DFT results

## N on O's site in amorphous Ga-Zn oxide (Ga:Zn = 1:2), mean over 5 sites with 1 Ga + 3 Zn around the replaced O
HSE06 hybrid DFT results
remark: a learned potential made the glass; not checked against measurements, and a related check on crystals missed; a single hole may be bound too weakly
donor ionization energy (1+/0): 1.35 eV
(0/1-) CTL below the CBM: 1.23 eV
(1+/0) CTL above the VBM: 1.34 eV
acceptor ionization energy (0/1-): 1.46 eV